First-principles data

## wurtzite GaN (space group P63mc), P on N's site next to interstitial F, charge 0, spin 1/2, about Cs symmetry, nucleus: N with 4 Ga at 1.93 to 1.98 Å, 3.19 Å from the atom with the most spin
PBEsol on HSE06 geometries results
remark: this charge is never the stable one
isotropic ¹⁴N hyperfine coupling a: 12.0 MHz
axial ¹⁴N hyperfine coupling b (A∥ = a + 2b): 4.62 MHz
net spin on the atom (in its Voronoi cell): 0.092 electrons

## β-Si₃N₄ (space group P6₃/m, hexagonal), point defect Fe_Si, charge -2, spin 2, about Cs symmetry, nucleus: N with 2 Si at 1.65 Å and 1 Fe at 1.95 Å, 1.95 Å from the atom with the most spin
r2SCAN on HSE06 geometries results
remark: in a test radical the isotropic part was over 25% off the all-electron value
isotropic ¹⁴N hyperfine coupling a: 3.87 MHz
axial ¹⁴N hyperfine coupling b (A∥ = a + 2b): 0.68 MHz

## BN (space group F-43m), vacancy of B next to a vacancy of N, charge +2, spin 1, about C3v symmetry, nucleus: N with 4 B at 1.56 to 1.58 Å, 2.47 Å from the atom with the most spin, mean of 3 alike
DD-PBE0 on HSE06 geometries results
isotropic ¹⁴N hyperfine coupling a: 2.75 MHz
axial ¹⁴N hyperfine coupling b (A∥ = a + 2b): 1.06 MHz
quadrupole coupling eQVzz/h of ¹⁴N: 0.16 MHz
net spin on the atom (in its Voronoi cell): 0.032 electrons

## w-AlN, point defect Cᵢ, charge +1, spin 1/2, about Cs symmetry, nucleus: N with 4 Al at 1.85 to 1.91 Å, 3.68 Å from the atom with the most spin, mean of 2 alike
PBEsol on HSE06 geometries results
isotropic ¹⁴N hyperfine coupling a: 4.52 MHz
axial ¹⁴N hyperfine coupling b (A∥ = a + 2b): 0.85 MHz
quadrupole coupling eQVzz/h of ¹⁴N: -0.34 MHz
net spin on the atom (in its Voronoi cell): 0.015 electrons

## Si₂N₂O (space group Cmc2₁, orthorhombic), point defect C_N, charge 0, spin 1/2, about C1 symmetry, nucleus: N with 3 Si at 1.72 to 1.73 Å, 2.82 Å from the atom with the most spin
PBEsol on HSE06 geometries results
isotropic ¹⁴N hyperfine coupling a: 6.76 MHz
axial ¹⁴N hyperfine coupling b (A∥ = a + 2b): 2.00 MHz
quadrupole coupling eQVzz/h of ¹⁴N: -1.97 MHz
net spin on the atom (in its Voronoi cell): 0.039 electrons

## rutile GeO₂, point defect N_O, charge 0, spin 1/2, about C2v symmetry, nucleus: N with 3 Ge at 1.91 to 1.93 Å, part of the defect and with the most spin
PBEsol on HSE06 geometries results
isotropic ¹⁴N hyperfine coupling a: 24.1 MHz
axial ¹⁴N hyperfine coupling b (A∥ = a + 2b): 37.2 MHz
quadrupole coupling eQVzz/h of ¹⁴N: 2.94 MHz
net spin on the atom (in its Voronoi cell): 0.790 electrons